P at the [1-10] Σ19 (116) symmetric tilt grain boundary in bcc Mo, most stable solute configuration, Γ = 1/0.61 atoms/nm² | r2SCAN | solute-to-nearest-Mo distance for the P solute: 2.48 angstrom | P solute charge from Bader analysis: -1.20 e | volume of the Voronoi polyhedron around the P solute: 13.5 Å^3